Calculated properties

According to r2SCAN meta-GGA, Mg(Ta) in TaN (space group P-6m2, No. 187) has a partial charge on magnesium from Bader analysis of 1.69 e, a magnetic moment on the Mg atom of 0.03 Bohr magnetons, a V_rel of -0.5 Å³, a nearest Mg–N separation of 2.27 Å and a nearest Mg–Ta separation of 2.86 Å.
According to r²SCAN (VASP), Mg on Au's site at the coherent twin boundary on (111) in Au (space group Fm-3m) has a magnesium Bader net charge at the nearest site to the fault plane of 1.6 e, a closest magnesium–gold contact at the position nearest the plane of the fault of 2.891 Å, a Mg off-site displacement (site nearest the fault plane) of 0.00 Å, a Bader charge of Mg far from the fault of 1.6 e, a minimum Mg–Au distance far from the fault plane of 2.891 Å and an off-site shift Δr(Mg) at a site remote from the fault of 0.00 Å.
According to r2SCAN meta-GGA, Mg(i) diffusion in IrO2 (space group P42/mnm, No. 136) (remark: a structure wasn't relaxed in its final electronic state) has a Bader charge on Mg at the saddle point of 1.72 e, a magnetic moment of Mg at the transition state of 0 Bohr magnetons, a relaxation volume ΔV_rel at the transition state of 11.0 Å³ and a shortest Mg-O interatomic distance at the saddle point of 1.92 Å.